monoclinic hafnia, Nb_Hf–Zr_Hf complex, charge -1, spin 1, about C1 symmetry, nucleus: Hf with 7 O at 2.04 to 2.26 Å, 3.41 Å from the atom with the most spin by DD-PBE0 on HSE06 geometries (remark: hardly checked against measurements for such a metal; the isotropic part lacks core polarization) -> ¹⁷⁷Hf isotropic hyperfine parameter a_iso 5.78 MHz, axial part (A∥ − A_iso)/2 of the ¹⁷⁷Hf hyperfine tensor -0.13 MHz